Computed values

- CuCoRhIr in P3m1, Ni-for-Co substitution (Ni_Co), 1 of 9 replaced: r²SCAN (remark: doubtful: it includes the strain energy of another functional's geometry) energy of substitution 0.14 eV
- AlIn₅NP₅ in P1, O-for-N substitution (O_N), 1 of 4 replaced: optB86b-vdW (remark: doubtful: it includes the strain energy of another functional's geometry) energy of substitution -2.60 eV
- MnCoLaSr₂O₇ in I4mm, F-for-O substitution (F_O) (next to 1 Co and 1 Mn), 1 of 28 replaced: r²SCAN (remark: doubtful: it includes the strain energy of another functional's geometry) energy of substitution -1.94 eV
- Hf₃S₃Se₂Te in P3m1, Bi-for-Te substitution (Bi_Te), 1 of 4 replaced: optB86b-vdW (remark: doubtful: it includes the strain energy of another functional's geometry) energy of substitution 1.28 eV
- Al₇InAs₈ in R3m, Zn-for-Al substitution (Zn_Al) (site 2 of 7), 1 of 21 replaced: PBEsol energy of substitution 1.04 eV
- Ca2Al2O5 in Ima2, Ru substituting for Al (4-fold site), 1 in 8: HSE06 (remark: doubtful: it includes the strain energy of another functional's geometry) energy of substitution 7.17 eV
- thortveitite (Sc₂Si₂O₇), Bi-for-Si substitution (Bi_Si), 1 of 8 replaced: LDA (remark: doubtful: it includes the strain energy of another functional's geometry) energy of substitution 8.70 eV
- MgHgZn2Se4 in I-42m, Cu substituting for Zn, 1 in 8: LDA (remark: doubtful: it includes the strain energy of another functional's geometry) energy of substitution 1.67 eV
- Zn₈Cu₄Ag in C2/m, Au-for-Zn substitution (Au_Zn) (12-fold site), 1 of 16 replaced: HSE06 energy of substitution -0.16 eV
- Bi₂VHf₆ in P31m, P-for-Bi substitution (P_Bi), 1 of 6 replaced: r2SCAN+SOC (remark: doubtful: it includes the strain energy of another functional's geometry) energy of substitution -1.85 eV
- Cd₂MgSTe₂ in Cm, I-for-Te substitution (I_Te) (next to 2 Cd and 2 Mg), 1 of 12 replaced: SevenNet-0+D3(BJ) (machine-learned potential) energy of substitution -0.67 eV
- Hf4Co7Ge6 in Im-3m, Zr substituting for Hf, 1 in 8: HSE06 energy of substitution -0.14 eV